Relaxed structures from a DFT study of SiH(NMe2)3 adsorbed on bare wurtzite ZnO(10-10)

They can include metastable forms and reference structures, such as a clean host or a free molecule. Learned potentials proposed many of the starting structures, and made any amorphous part.

A slab (C6H19N3O64SiZn64), relaxed in r2SCAN+rVV10 with the first 64 atoms held:
157
Lattice="12.9027 0 0 0 10.3924 0 0 0 30" pbc="T T F"
O 1.611 1.972 5
O 4.837 1.972 5
O 8.062 1.972 5
O 11.288 1.972 5
O 1.611 7.168 5
O 4.837 7.168 5
O 8.062 7.168 5
O 11.288 7.168 5
Zn 1.607 0.163 5.344
Zn 4.833 0.163 5.344
Zn 8.059 0.163 5.344
Zn 11.284 0.163 5.344
Zn 1.607 5.359 5.344
Zn 4.833 5.359 5.344
Zn 8.059 5.359 5.344
Zn 11.284 5.359 5.344
Zn 3.224 2.578 5.815
Zn 6.45 2.578 5.815
Zn 9.675 2.578 5.815
Zn 12.901 2.578 5.815
Zn 3.224 7.774 5.815
Zn 6.45 7.774 5.815
Zn 9.675 7.774 5.815
Zn 12.901 7.774 5.815
O 3.22 4.541 5.964
O 6.446 4.541 5.964
O 9.671 4.541 5.964
O 12.897 4.541 5.964
O 3.22 9.737 5.964
O 6.446 9.737 5.964
O 9.671 9.737 5.964
O 12.897 9.737 5.964
O 0.003 1.941 7.765
O 3.228 1.941 7.765
O 6.454 1.941 7.765
O 9.68 1.941 7.765
O 0.003 7.137 7.765
O 3.228 7.137 7.765
O 6.454 7.137 7.765
O 9.68 7.137 7.765
Zn -0.001 5.179 7.878
Zn 3.225 5.179 7.878
Zn 6.45 5.179 7.878
Zn 9.676 5.179 7.878
Zn -0.001 10.376 7.878
Zn 3.225 10.376 7.878
Zn 6.45 10.376 7.878
Zn 9.676 10.376 7.878
Zn 1.616 2.556 8.675
Zn 4.841 2.556 8.675
Zn 8.067 2.556 8.675
Zn 11.293 2.556 8.675
Zn 1.616 7.752 8.675
Zn 4.841 7.752 8.675
Zn 8.067 7.752 8.675
Zn 11.293 7.752 8.675
O 1.612 4.53 8.758
O 4.838 4.53 8.758
O 8.064 4.53 8.758
O 11.289 4.53 8.758
O 1.612 9.726 8.758
O 4.838 9.726 8.758
O 8.064 9.726 8.758
O 11.289 9.726 8.758
O 4.843 1.937 10.544
O 4.839 7.126 10.539
O 1.632 1.931 10.556
O 8.033 1.933 10.572
O 11.29 1.934 10.567
Zn 11.29 5.147 10.642
Zn 1.611 5.164 10.639
Zn 4.846 5.155 10.633
Zn 8.061 5.157 10.641
O 1.63 7.143 10.571
O 8.053 7.137 10.566
O 11.296 7.126 10.559
Zn 1.632 10.352 10.64
Zn 4.835 10.371 10.615
Zn 8.054 10.353 10.639
Zn 11.302 10.352 10.642
Zn 0.018 2.571 11.437
Zn 9.659 2.568 11.435
Zn 0.007 7.777 11.435
Zn 9.677 7.776 11.428
Zn 3.256 2.613 11.451
Zn 6.412 2.585 11.5
O 0.002 4.532 11.547
O 6.452 4.542 11.546
O 9.675 4.527 11.545
O 3.228 4.57 11.543
Zn 3.26 7.747 11.477
Zn 6.423 7.765 11.46
O 9.678 9.736 11.536
O 0.017 9.737 11.558
O 3.256 9.717 11.565
O 6.423 9.736 11.561
O 3.24 1.946 13.294
O 6.378 7.13 13.334
O 9.702 7.119 13.339
Zn 3.208 0.013 13.417
Zn 6.502 0.007 13.425
O 0.024 1.933 13.358
O 9.645 1.934 13.361
O 6.407 1.952 13.392
O 12.898 7.134 13.352
O 3.295 7.154 13.38
Zn 3.279 5.148 13.497
Zn 6.391 5.136 13.489
Zn 9.687 5.153 13.49
Zn 12.899 5.162 13.493
Zn 0.035 10.361 13.507
Zn 9.67 10.356 13.483
Zn 11.289 2.723 13.947
Zn 1.65 2.78 13.947
Zn 8.037 7.837 13.927
Zn 8.029 2.792 13.958
Zn 1.636 7.89 13.952
Zn 11.29 7.974 13.957
O 8.053 9.664 14.228
O 4.836 4.482 14.346
O 11.293 4.533 14.31
O 1.628 4.598 14.3
O 8.05 4.605 14.307
Zn 4.846 7.777 14.343
O 1.662 9.71 14.303
O 11.299 9.784 14.314
Zn 4.791 2.58 14.427
O 4.857 9.918 14.531
H 2.367 0.926 15.632
H 7.238 1.384 15.734
N 4.338 1.6 16.144
H 2.489 2.661 16.144
H 6.488 6.376 16.207
Si 4.912 10.072 16.225
C 2.866 1.636 16.298
N 5.094 7.996 16.278
H 7.2 8.024 16.26
H 8.419 0.301 16.464
C 6.387 7.386 16.625
C 7.49 0.849 16.657
H 4.013 6.233 16.763
H 3.056 7.729 16.758
C 4.03 7.301 17.01
N 6.414 10.355 17.031
H 3.726 9.839 17.091
H 5.913 2.616 17.16
H 2.578 1.35 17.317
C 4.854 2.405 17.271
H 4.329 3.365 17.307
H 7.682 1.599 17.439
H 6.511 7.301 17.71
H 4.161 7.4 18.097
H 4.694 1.892 18.229
C 6.573 9.873 18.387
H 7.508 9.31 18.515
H 5.744 9.22 18.668
H 6.592 0.317 19.102

A slab (C6H19N3O64SiZn64), relaxed in r2SCAN+rVV10 with the first 64 atoms held:
157
Lattice="12.9027 0 0 0 10.3924 0 0 0 30" pbc="T T F"
O 1.611 1.972 5
O 4.837 1.972 5
O 8.062 1.972 5
O 11.288 1.972 5
O 1.611 7.168 5
O 4.837 7.168 5
O 8.062 7.168 5
O 11.288 7.168 5
Zn 1.607 0.163 5.344
Zn 4.833 0.163 5.344
Zn 8.059 0.163 5.344
Zn 11.284 0.163 5.344
Zn 1.607 5.359 5.344
Zn 4.833 5.359 5.344
Zn 8.059 5.359 5.344
Zn 11.284 5.359 5.344
Zn 3.224 2.578 5.815
Zn 6.45 2.578 5.815
Zn 9.675 2.578 5.815
Zn 12.901 2.578 5.815
Zn 3.224 7.774 5.815
Zn 6.45 7.774 5.815
Zn 9.675 7.774 5.815
Zn 12.901 7.774 5.815
O 3.22 4.541 5.964
O 6.446 4.541 5.964
O 9.671 4.541 5.964
O 12.897 4.541 5.964
O 3.22 9.737 5.964
O 6.446 9.737 5.964
O 9.671 9.737 5.964
O 12.897 9.737 5.964
O 0.003 1.941 7.765
O 3.228 1.941 7.765
O 6.454 1.941 7.765
O 9.68 1.941 7.765
O 0.003 7.137 7.765
O 3.228 7.137 7.765
O 6.454 7.137 7.765
O 9.68 7.137 7.765
Zn -0.001 5.179 7.878
Zn 3.225 5.179 7.878
Zn 6.45 5.179 7.878
Zn 9.676 5.179 7.878
Zn -0.001 10.376 7.878
Zn 3.225 10.376 7.878
Zn 6.45 10.376 7.878
Zn 9.676 10.376 7.878
Zn 1.616 2.556 8.675
Zn 4.841 2.556 8.675
Zn 8.067 2.556 8.675
Zn 11.293 2.556 8.675
Zn 1.616 7.752 8.675
Zn 4.841 7.752 8.675
Zn 8.067 7.752 8.675
Zn 11.293 7.752 8.675
O 1.612 4.53 8.758
O 4.838 4.53 8.758
O 8.064 4.53 8.758
O 11.289 4.53 8.758
O 1.612 9.726 8.758
O 4.838 9.726 8.758
O 8.064 9.726 8.758
O 11.289 9.726 8.758
O 1.627 1.936 10.561
O 4.826 1.936 10.561
O 8.046 1.946 10.574
O 11.309 1.946 10.574
Zn 1.605 5.146 10.636
Zn 4.848 5.146 10.636
Zn 8.073 5.151 10.64
Zn 11.282 5.151 10.64
O 1.605 7.125 10.554
O 4.848 7.126 10.554
O 8.074 7.128 10.556
O 11.283 7.128 10.556
Zn 1.615 10.364 10.633
Zn 4.837 10.364 10.634
Zn 8.067 10.366 10.637
Zn 11.287 10.366 10.637
Zn 9.678 2.586 11.427
Zn 3.227 7.768 11.413
Zn 6.459 7.777 11.425
Zn 9.678 7.783 11.439
Zn 12.897 7.777 11.425
Zn 0.042 2.58 11.483
Zn 3.227 2.576 11.513
Zn 6.412 2.579 11.485
O 3.226 4.537 11.509
O 6.463 4.54 11.543
O 12.891 4.54 11.543
O 3.226 9.726 11.541
O 6.453 9.737 11.547
O 12.901 9.737 11.547
O 9.677 4.544 11.575
O 9.677 9.743 11.564
O 3.226 7.116 13.318
O 6.471 7.132 13.337
O 12.884 7.132 13.337
O 0.044 1.966 13.393
O 3.226 1.95 13.384
O 6.407 1.966 13.395
O 9.677 1.956 13.351
Zn 3.227 5.125 13.437
O 9.678 7.151 13.362
Zn 0.007 0.003 13.467
Zn 6.444 0.003 13.466
Zn 0.008 5.152 13.478
Zn 6.445 5.152 13.479
Zn 9.678 5.182 13.523
Zn 3.226 10.387 13.459
Zn 9.677 10.386 13.509
Zn 8.047 2.77 13.934
Zn 11.307 2.769 13.933
Zn 1.615 7.93 13.911
Zn 4.838 7.93 13.91
Zn 8.061 7.985 13.949
Zn 11.295 7.985 13.948
Zn 1.655 2.685 14.293
Zn 4.795 2.686 14.296
O 1.619 4.579 14.28
O 4.834 4.579 14.281
O 8.06 4.571 14.347
O 11.296 4.571 14.347
O 1.614 9.736 14.299
O 4.838 9.736 14.298
O 8.051 9.79 14.335
O 11.303 9.79 14.335
H 0.786 0.343 16.139
H 5.652 0.341 16.139
H 3.22 0.095 16.163
H 6.755 1.724 16.249
H 12.585 1.726 16.247
N 1.734 2.23 16.386
N 4.705 2.228 16.388
C 0.604 1.293 16.645
C 5.834 1.29 16.647
H 0.494 3.917 16.631
H 5.944 3.916 16.636
H 2.195 4.255 16.839
H 4.243 4.252 16.845
Si 3.219 1.37 16.878
C 1.422 3.52 17.047
C 5.017 3.517 17.052
H 0.469 1.133 17.722
H 5.969 1.129 17.723
H 1.295 3.381 18.127
H 5.144 3.377 18.131
H 3.212 9.334 18.179
N 3.216 1.007 18.549
C 3.209 10.026 19.02
H 3.216 2.989 19.264
C 3.21 1.965 19.637
H 2.318 9.822 19.628
H 4.091 9.816 19.639
H 2.319 1.844 20.268
H 4.09 1.838 20.283

A slab (C6H19N3O64SiZn64), relaxed in r2SCAN+rVV10 with the first 64 atoms held:
157
Lattice="12.9027 0 0 0 10.3924 0 0 0 30" pbc="T T F"
O 1.611 1.972 5
O 4.837 1.972 5
O 8.062 1.972 5
O 11.288 1.972 5
O 1.611 7.168 5
O 4.837 7.168 5
O 8.062 7.168 5
O 11.288 7.168 5
Zn 1.607 0.163 5.344
Zn 4.833 0.163 5.344
Zn 8.059 0.163 5.344
Zn 11.284 0.163 5.344
Zn 1.607 5.359 5.344
Zn 4.833 5.359 5.344
Zn 8.059 5.359 5.344
Zn 11.284 5.359 5.344
Zn 3.224 2.578 5.815
Zn 6.45 2.578 5.815
Zn 9.675 2.578 5.815
Zn 12.901 2.578 5.815
Zn 3.224 7.774 5.815
Zn 6.45 7.774 5.815
Zn 9.675 7.774 5.815
Zn 12.901 7.774 5.815
O 3.22 4.541 5.964
O 6.446 4.541 5.964
O 9.671 4.541 5.964
O 12.897 4.541 5.964
O 3.22 9.737 5.964
O 6.446 9.737 5.964
O 9.671 9.737 5.964
O 12.897 9.737 5.964
O 0.003 1.941 7.765
O 3.228 1.941 7.765
O 6.454 1.941 7.765
O 9.68 1.941 7.765
O 0.003 7.137 7.765
O 3.228 7.137 7.765
O 6.454 7.137 7.765
O 9.68 7.137 7.765
Zn -0.001 5.179 7.878
Zn 3.225 5.179 7.878
Zn 6.45 5.179 7.878
Zn 9.676 5.179 7.878
Zn -0.001 10.376 7.878
Zn 3.225 10.376 7.878
Zn 6.45 10.376 7.878
Zn 9.676 10.376 7.878
Zn 1.616 2.556 8.675
Zn 4.841 2.556 8.675
Zn 8.067 2.556 8.675
Zn 11.293 2.556 8.675
Zn 1.616 7.752 8.675
Zn 4.841 7.752 8.675
Zn 8.067 7.752 8.675
Zn 11.293 7.752 8.675
O 1.612 4.53 8.758
O 4.838 4.53 8.758
O 8.064 4.53 8.758
O 11.289 4.53 8.758
O 1.612 9.726 8.758
O 4.838 9.726 8.758
O 8.064 9.726 8.758
O 11.289 9.726 8.758
O 4.841 1.923 10.54
O 4.844 7.131 10.549
O 1.643 1.927 10.576
O 8.045 1.926 10.569
O 11.294 1.95 10.57
Zn 11.29 5.147 10.645
Zn 1.597 5.176 10.618
Zn 4.838 5.16 10.625
Zn 8.078 5.182 10.618
O 11.281 7.124 10.556
O 1.633 7.152 10.565
O 8.027 7.157 10.574
Zn 1.636 10.348 10.65
Zn 4.843 10.359 10.62
Zn 11.296 10.367 10.63
Zn 8.034 10.344 10.655
Zn 0.026 2.583 11.44
Zn 9.658 2.592 11.434
Zn 9.664 7.774 11.429
Zn 12.9 7.777 11.415
Zn 3.274 2.534 11.515
Zn 6.417 2.555 11.492
O 3.212 4.497 11.465
O 6.464 4.521 11.48
Zn 3.269 7.794 11.468
Zn 6.403 7.784 11.512
O 0.005 9.737 11.542
O 9.68 9.734 11.521
O 0.005 4.544 11.558
O 9.671 4.553 11.558
O 3.261 9.763 11.61
O 6.411 9.754 11.614
Zn 3.109 5.076 13.338
O 3.198 7.085 13.297
O 12.887 7.139 13.334
Zn 9.703 0.002 13.443
O 0.012 1.951 13.364
O 3.352 2.003 13.439
O 6.341 2.013 13.394
O 9.685 1.964 13.352
Zn 6.561 5.087 13.366
O 6.452 7.109 13.375
O 9.651 7.15 13.353
Zn 3.291 0.032 13.505
Zn 6.377 0.055 13.51
Zn 0.001 5.173 13.507
Zn 9.666 5.178 13.512
Zn 12.901 10.378 13.48
Zn 1.625 7.964 13.855
Zn 8.029 8.01 13.919
Zn 11.275 7.959 13.94
Zn 1.665 2.696 13.991
Zn 8.022 2.682 13.99
Zn 11.299 2.787 13.958
O 4.828 4.839 14.2
O 1.647 9.777 14.248
O 8.045 9.84 14.196
O 1.595 4.522 14.339
O 8.08 4.51 14.338
O 11.287 4.592 14.335
O 11.29 9.768 14.312
Zn 4.808 6.908 14.399
Zn 4.87 2.863 14.598
O 4.829 9.755 14.632
H 2.685 0.597 15.902
H 2.526 8.456 15.903
H 5.034 2.46 16.086
H 7.325 7.459 16.1
H 2.54 6.671 16.156
Si 5.041 9.341 16.2
N 4.454 7.6 16.258
H 8.577 8.695 16.351
H 8.036 0.497 16.524
C 2.978 7.629 16.459
C 7.634 8.294 16.742
N 6.639 9.342 16.795
C 2.909 0.634 16.967
H 6.02 6.402 17.087
C 7.227 0.218 17.212
H 6.477 1.01 17.202
H 4.404 5.745 17.246
H 3.025 1.683 17.264
C 4.987 6.667 17.281
N 4.106 10.272 17.277
H 2.037 0.216 17.49
H 2.749 7.801 17.515
H 7.842 7.862 17.732
H 7.642 0.142 18.225
H 4.907 7.103 18.282
C 4.375 10.271 18.703
H 5.265 9.686 18.931
H 4.535 0.902 19.068
H 3.529 9.85 19.265

A slab (C6H19N3O64SiZn64), relaxed in r2SCAN+rVV10 with the first 64 atoms held:
157
Lattice="12.9027 0 0 0 10.3924 0 0 0 30" pbc="T T F"
O 1.611 1.972 5
O 4.837 1.972 5
O 8.062 1.972 5
O 11.288 1.972 5
O 1.611 7.168 5
O 4.837 7.168 5
O 8.062 7.168 5
O 11.288 7.168 5
Zn 1.607 0.163 5.344
Zn 4.833 0.163 5.344
Zn 8.059 0.163 5.344
Zn 11.284 0.163 5.344
Zn 1.607 5.359 5.344
Zn 4.833 5.359 5.344
Zn 8.059 5.359 5.344
Zn 11.284 5.359 5.344
Zn 3.224 2.578 5.815
Zn 6.45 2.578 5.815
Zn 9.675 2.578 5.815
Zn 12.901 2.578 5.815
Zn 3.224 7.774 5.815
Zn 6.45 7.774 5.815
Zn 9.675 7.774 5.815
Zn 12.901 7.774 5.815
O 3.22 4.541 5.964
O 6.446 4.541 5.964
O 9.671 4.541 5.964
O 12.897 4.541 5.964
O 3.22 9.737 5.964
O 6.446 9.737 5.964
O 9.671 9.737 5.964
O 12.897 9.737 5.964
O 0.003 1.941 7.765
O 3.228 1.941 7.765
O 6.454 1.941 7.765
O 9.68 1.941 7.765
O 0.003 7.137 7.765
O 3.228 7.137 7.765
O 6.454 7.137 7.765
O 9.68 7.137 7.765
Zn -0.001 5.179 7.878
Zn 3.225 5.179 7.878
Zn 6.45 5.179 7.878
Zn 9.676 5.179 7.878
Zn -0.001 10.376 7.878
Zn 3.225 10.376 7.878
Zn 6.45 10.376 7.878
Zn 9.676 10.376 7.878
Zn 1.616 2.556 8.675
Zn 4.841 2.556 8.675
Zn 8.067 2.556 8.675
Zn 11.293 2.556 8.675
Zn 1.616 7.752 8.675
Zn 4.841 7.752 8.675
Zn 8.067 7.752 8.675
Zn 11.293 7.752 8.675
O 1.612 4.53 8.758
O 4.838 4.53 8.758
O 8.064 4.53 8.758
O 11.289 4.53 8.758
O 1.612 9.726 8.758
O 4.838 9.726 8.758
O 8.064 9.726 8.758
O 11.289 9.726 8.758
O 4.84 1.943 10.548
O 4.838 7.114 10.534
O 11.284 1.934 10.568
O 1.646 1.958 10.574
O 8.021 1.97 10.587
Zn 4.841 5.155 10.624
Zn 11.286 5.157 10.637
O 1.64 7.112 10.565
O 8.056 7.115 10.555
O 11.298 7.132 10.557
Zn 11.292 10.35 10.642
Zn 1.605 10.375 10.623
Zn 4.83 10.369 10.622
Zn 8.08 10.388 10.618
Zn 1.642 5.138 10.652
Zn 8.038 5.14 10.652
Zn 0.012 2.568 11.441
Zn 9.662 2.582 11.441
Zn 0.024 7.776 11.42
Zn 6.427 7.784 11.426
Zn 9.671 7.778 11.414
Zn 3.277 2.578 11.517
Zn 6.386 2.568 11.545
O 0.003 4.528 11.526
O 9.67 4.541 11.546
Zn 3.261 7.751 11.479
O 0.005 9.736 11.549
O 3.217 9.71 11.486
O 6.461 9.743 11.484
O 9.673 9.74 11.549
O 6.417 4.544 11.611
O 3.266 4.555 11.616
O 0 7.113 13.328
O 9.692 7.126 13.329
O 6.412 7.199 13.307
O 0.012 1.944 13.365
O 3.277 1.895 13.355
O 6.362 1.943 13.428
O 9.646 1.965 13.369
O 3.312 7.191 13.39
Zn 3.153 10.302 13.382
Zn 6.516 10.345 13.378
Zn 12.9 5.144 13.458
Zn 3.258 5.21 13.505
Zn 6.422 5.233 13.476
Zn 9.674 5.161 13.487
Zn 0.006 10.368 13.501
Zn 9.681 10.387 13.496
Zn 8.068 7.944 13.891
Zn 11.302 7.96 13.932
Zn 1.686 2.709 13.954
Zn 7.99 2.75 13.96
Zn 11.289 2.751 13.958
Zn 1.625 7.894 13.964
O 1.635 4.537 14.237
O 4.842 9.919 14.239
O 8.029 4.582 14.283
O 11.291 4.564 14.316
Zn 4.887 8 14.322
O 1.602 9.716 14.314
O 8.071 9.752 14.301
O 11.288 9.763 14.313
Zn 4.796 1.756 14.673
O 4.861 5.009 14.716
H 7.181 6.367 15.729
H 1.244 6.33 15.837
H 2.522 7.577 16.035
H 6.821 3.761 16.083
H 4.562 2.034 16.16
Si 4.621 5.551 16.239
N 5.285 7.252 16.218
H 7.22 8.123 16.15
C 6.762 7.149 16.37
C 2.045 6.707 16.496
H 1.519 4.171 16.671
N 3 5.66 16.767
H 5.36 9.149 17.127
C 6.633 3.829 17.152
H 3.774 8.397 17.206
C 2.343 4.482 17.323
C 4.84 8.2 17.267
H 3.048 3.655 17.407
N 5.463 4.641 17.406
H 7.018 6.885 17.401
H 1.567 7.069 17.416
H 6.499 2.817 17.55
H 7.529 4.269 17.615
H 1.937 4.701 18.319
H 5.07 7.809 18.264
C 5.199 4.788 18.824
H 4.329 5.422 18.994
H 5.005 3.811 19.285
H 6.058 5.232 19.347
